First-principles data

PBEsol gives an O_N center (next to 5 Sc and 1 Ti) in Sc₃TiN₄ [Cmmm] (1/16 substitution) a density of states within about 0.4 eV of the Fermi level of 0.211 states/eV per atom.